DFT results

r²SCAN with half a core hole gives the O atom (of those within 4 Å) whose 1s level changes most at an O vacancy (charge +2) in amorphous InGaZnO4 (cooled at 3 K/ps) (remark: such values missed their lab check; a learned potential made the glass; some sites aren't minima in HSE06; some sites include a lasting rearrangement of the glass) a ⟨ΔE_centroid⟩ (O K-edge XAS, same atom with defect minus without, mean over 38 sites) of -0.12 eV, a defect-induced shift of the O K-edge XAS centroid for the same atom (lowest of 38 sites) of -0.62 eV, a defect-induced shift of the O K-edge XAS centroid for the same atom (highest of 38 sites) of 0.44 eV, a spread (1 s.d.) of the shift in the centre of gravity of the O K-edge absorption among 38 sites of 0.22 eV, an average shift in the center of gravity of the O K-edge absorption relative to the same atom without the defect (4 sites with 2 In and 2 Ga nearest neighbors) of 0.00 eV and a shift of the O K-edge absorption centroid relative to the same atom without the defect, mean over the 5 sites bonded to 2 In, 1 Ga and 1 Zn of -0.17 eV.